DFT results

Within DFT-PBE, ClCsI2Sn [Pmmm] is found to have a hole effective mass (harmonic mean over directions) of 0.392 m0, a G_VRH of 5.80 GPa, a Hill Young's modulus EH of 15.48 GPa, a νH of 0.334 and an isotropic aggregate VP of 2.387 km s⁻¹.

Ge4Si3Sn3 [Cm] (+2% biaxial strain in the (11-20) plane) was studied in DFT-PBEsol, where its V/N equals 25.9 A^3/atom.

CrF2 [P21/c] (+2.25% uniaxial strain along [100], other dimensions held) was studied in DFT (r2SCAN), where its largest atomic spin magnetic moment equals 3.769 Bohr magnetons, its E_strain equals 1.267 meV atom⁻¹ and its uniaxial stress σ (positive in tension) equals 2.062 GPa. Experimentally, unstrained CrF2 (P21/c) has an ordered moment of 3.96 μB (for Cr, 4.2 K).

Within DFT (LDA), GeSi3 [R-3m] is found to have a bulk modulus B of 91 GPa.

Within MACE-MPA-0 (machine-learned potential), NbO6RuSr2 [P4/mmm] (+3% biaxial strain in the (001) plane, other dimensions held) is found to have an E_strain of 25.48 meV atom⁻¹ and a mean in-plane stress σ∥ (positive = tensile) of 9.514 GPa.

ClITl2 [Amm2] (-2.4% biaxial strain in the (001) plane) was studied in rev-vdW-DF2, where its E_strain equals 5.854 meV atom⁻¹ and its mean in-plane stress σ∥ (positive = tensile) equals -1.058 GPa.

Cr2MoO9 [P4/mmm] (at 2.5 GPa) was studied in PET-MAD-S 1.6 (machine-learned potential), where its V/N equals 12.2 A^3/atom.

Within DFT-PBEsol, Si4TaZr [F222] is found to have a mass per unit volume of 7.019 g cm⁻³, a mean nearest-neighbour distance of 2.588 angstrom, a lattice parameter along the a axis of 4.923 angstrom, a lattice parameter b of 8.432 angstrom, a lattice parameter c of 8.766 angstrom and a ⟨dNN⟩ (Zr site, 14-fold coordination) of 2.902 angstrom.

MgO2Sn [P21/m] was studied in SevenNet-l3i5+D3(BJ) (machine-learned potential), where its formation energy per atom equals -1.85 eV per atom.

PbS3SeW [P3m1] was studied in rev-vdW-DF2, where its mass per unit volume equals 7.175 g cm⁻³, its mean nearest-neighbour distance equals 2.578 angstrom, its lattice parameter along the a axis equals 3.562 angstrom, its lattice parameter c equals 11.92 angstrom and its ⟨dNN⟩ (Pb site, 6-fold coordination) equals 2.645 angstrom.

IrPtCoAl3 [P4mm] (-0.8% uniaxial strain along [100]) was studied in DFT (LDA), where its average DOS within approximately ±0.2 eV of the Fermi level equals 0.362 states/eV per atom.

Ca3Al [Fm-3m] was studied in DFT (LDA), where its V/N equals 29.5 A^3/atom.